{"compound": "lead scandium antimonate", "space_group": "C2/c", "method": "r2SCAN", "hole mass (at 3° from [10−1]) [m_e]": 0.97, "hole mass (along b) [m_e]": 1.1, "hole mass (at 3° from [101]) [m_e]": 1.5}
{"compound": "Rb2KOsO4", "space_group": "I4/mmm", "method": "r2SCAN", "hole mass (in the ab plane) [m_e]": 28, "hole mass (along c) [m_e]": 24}
{"compound": "KNa2CrBr6", "space_group": "R3", "method": "r2SCAN+U+rVV10", "hole mass (in the ab plane) [m_e]": 12, "hole mass (along c) [m_e]": 8.2}
{"compound": "Sr3Al2NpO9", "space_group": "P-3m1", "method": "r2SCAN", "hole mass (in the ab plane) [m_e]": 1.6, "hole mass (along c) [m_e]": 4.0}
{"compound": "UO2Br", "space_group": "Cmcm", "method": "r2SCAN+rVV10", "hole mass (along c) [m_e]": 45}
{"compound": "La2HgOsO8", "space_group": "C2/m", "method": "r2SCAN", "hole mass (along b) [m_e]": 2.5, "hole mass (at 10° from [10−1]) [m_e]": 2.8, "hole mass (at 20° from [101]) [m_e]": 9.1}
{"compound": "C28H12F4I2N2", "space_group": "P-1", "method": "r2SCAN+rVV10", "hole mass (along a) [m_e]": 1.4}
{"compound": "Cs3ClF6", "space_group": "Immm", "method": "r2SCAN", "hole mass (along a) [m_e]": 7.2, "hole mass (along c) [m_e]": 36, "hole mass (along b) [m_e]": 41}
{"compound": "TlCaBiCl6", "space_group": "P-31c", "method": "r2SCAN+rVV10", "hole mass (in the ab plane) [m_e]": 1.1, "hole mass (along c) [m_e]": 1.2}
{"compound": "Cs2CoP4O12", "space_group": "P21/c", "method": "r2SCAN+U", "hole mass (along c) [m_e]": 22}
{"compound": "Li4MnNbW2O12", "space_group": "P1", "method": "r2SCAN+U", "hole mass (at 2° from [110]) [m_e]": 6.7, "hole mass (at 6° from [1−10]) [m_e]": 7.1, "hole mass (normal to the ab plane) [m_e]": 45}
{"compound": "potassium hexafluoronickelate(III)", "space_group": "I4/m", "method": "r2SCAN+U", "hole mass (along c) [m_e]": 1.6}
{"compound": "lithium orthothiostannate", "space_group": "Pnma", "method": "r2SCAN", "hole mass (along c) [m_e]": 0.61, "hole mass (along b) [m_e]": 2.1, "hole mass (along a) [m_e]": 2.9}
{"compound": "Ba2BiNbO6", "space_group": "R-3", "method": "r2SCAN", "hole mass (in the ab plane) [m_e]": 0.39, "hole mass (along c) [m_e]": 0.53}
{"compound": "monoclinic sodium vanadyl phosphate", "method": "r2SCAN+U", "hole mass (at 6° from the normal to the bc plane) [m_e]": 2.0, "hole mass (along b) [m_e]": 14}
{"compound": "Li3SbSe3", "space_group": "R3c", "method": "r2SCAN", "hole mass (in the ab plane) [m_e]": 1.6, "hole mass (along c) [m_e]": 1.2}